crystal, symmetry, system, method, remark, result
Sr2NiCuAs2, "P-6m2, No. 187", -, SevenNet-l3i5 (machine-learned potential), -, enthalpy of formation -0.80 eV per atom
Mg4HgO5, I4/m, -, r²SCAN, without LO-TO splitting, maximum zone-center phonon frequency (no LO-TO splitting) 621 cm-1
Zr6WPt, "I4/mmm, No. 139", -1.6% strain applied along the [110] axis, vdW-DF-cx, -, average DOS within approximately ±0.2 eV of the Fermi level 1.136 states/eV per atom
RbO2Cl, "Cmcm, No. 63", -0.5% biaxial strain parallel to (001), r²SCAN, -, d_max from O to its first coordination shell 1.573 Å; strain perpendicular to the (001) plane 0.371 %